Computed values

Compound & System & Method & Remark & Result \\
\hline
the reaction CCHC* → CHC* + C* on Rh(211) & - & optB88-vdW//rev-vdW-DF2 & the same calculation in rev-vdW-DF2 missed its lab check & activation barrier from the adsorbed reactant 1.21 eV \\
reaction Me-amd* → CH3NC(CH2)NCH3* + H* on Ru(10-11) & Me-amd: N,N'-dimethylacetamidinate & RPBE//rev-vdW-DF2 & - & activation barrier from the adsorbed reactant 0.82 eV \\
the reaction CH2NH2* → CHNH2* + H* on Si/Ti-terminated C54-TiSi2(131) (axes a < b < c) & - & RPBE//rev-vdW-DF2 & - & activation barrier from the adsorbed reactant 1.03 eV \\
the reaction CH3OH* → CH2OH* + H* on Mo(110) & - & rev-vdW-DF2 & this method missed its lab check & activation barrier from the adsorbed reactant 0.69 eV; energy of the transition state relative to the gas-phase reactant -0.15 eV \\